Simulation summary

According to GGA-PBEsol, NaAg4Sb2 in #166 has an average volume per atom of 21.9 Å³/atom. According to r2SCAN meta-GGA, FeGa3 in #136 (with the lattice vectors of OsGa3) has a mean nearest-neighbour distance of 2.463 Å and an average distance from the Fe site to its 9 nearest neighbors of 2.566 Å. According to GGA-PBE, SnPbCd2Zn4Te8 in #6 (+2.4% equibiaxial strain in (010)) has an average volume per atom of 34.9 Å³/atom. According to r2SCAN meta-GGA, ZrSi3C2Ge2 in #156 (remark: doubtful: it includes the strain energy of another functional's geometry) has a formation energy of 0.07 eV/atom. According to DFT-LDA, Ge8S2Se5Te in #6 has an electron band mass of 0.26 m₀. According to r2SCAN meta-GGA, Hf2AlC MAX phase has a calculated Eg of 0.00 eV. At the GGA-PBE level, InGaNAs in Pm (+1% biaxial strain in the (001) plane) shows an average volume per atom of 19.8 Å³/atom. At the GFN1-xTB (tight binding) level, Ti in #191 shows a structural energy difference ΔE relative to the hcp phase of 153.9 meV per atom. According to PET-MAD-S 1.6 (machine-learned potential), Ir4ZnAlB4 in C2/m (remark: doubtful: it relaxed to a cell whose proportions differ from the given one's by over 8%) has a formation energy of -0.43 eV/atom. According to r2SCAN meta-GGA, V3MoCu2O8 in #12 has a total magnetic moment per atom of 0.00 μB/atom. According to RPBE, SrN2 in #139 has an average volume per atom of 16.3 Å³/atom. According to HSE06 hybrid DFT, Pb2ZrTiO6 in #99 has a calculated Eg (direct) of 4.176 eV. According to PET-MAD-S 1.6 (machine-learned potential), Rb4PtPdC4 in #164 (+1.5% equibiaxial strain in (0001)) (remark: without LO-TO splitting) has a highest Γ-point phonon frequency of 1810 cm-1. At the r2SCAN meta-GGA level, CoSi in Pnma shows a DOS within ~0.2 eV of EF of 0.500 states/eV per atom. At the PET-OMat-S (machine-learned potential) level, Ti3Pd5 in #123 shows a formation energy of -0.63 eV/atom. At the GGA-PBE level, Li2TaNbO6 in R-3 (+1.5% uniaxial strain along [1-100]) shows an average volume per atom of 10.9 Å³/atom.